First-principles data

In2NiCo (P4/mmm) by DFT (LDA) => calculated E_gap 0.0 eV
matlockite-type BaFI (P4/nmm) by PBE+D3 => electron effective mass m* 0.48 m_0
SnGaYMgN4 (Pm) by DFT (LDA) (remark: doubtful) => hole effective mass mh* harmonically averaged over directions 2.465 m_0
SnSiO4 (P21), under uniaxial strain of -1.5% in the [001] direction by MACE-MPA-0 (machine-learned potential) => mean atomic volume 19 Å³/atom
Ge4Sn (I-4m2) by DFT-r2SCAN => formation enthalpy 0.0 eV per atom
YAlO3 (Imma) by AM05 (remark: doubtful: it includes the strain energy of another functional's geometry) => energy difference ΔE with respect to the R-3c phase -2.24 meV per atom
Hf2TiC2N (P3m1) by revPBE => density of electronic states g(E) within roughly 0.2 eV on either side of the Fermi level 0.216 states/eV per atom
HfSnO4 (Pmmn), at 8 GPa by DFT-PBEsol => a 3.504 Å, b-axis lattice constant 3.545 Å, unit-cell edge length c 10.34 Å, ρ_calc 9.343 g/cm3, average nearest-neighbour interatomic distance 2.032 Å
ZrS2, freestanding sheet by PBE0@PBE => calculated E_gap 2.8 eV
wurtzite CdO (P63mc) by DFT-PBEsol => elastic stiffness constant C44 17.86 GPa, ν_VRH 0.425, longitudinal sound speed in the polycrystalline material 4.360 km s⁻¹, transverse acoustic velocity vT in polycrystalline form 1.577 km s⁻¹, Debye characteristic temperature from elastic data 210.3 K; vs measured: CdO (NaCl structure, Fm-3m): Debye temperature 255 K (diffraction, neutral-atom scattering factors, X-ray Debye-Waller factors)
Zn2SeS (P3m1) by MACE-MPA-0 (machine-learned potential) => formation enthalpy -0.8 eV per atom
ZnHgSe2 (R3m) by Stillinger-Weber (force field) (remark: without LO-TO splitting) => highest Γ-point phonon frequency 317 cm-1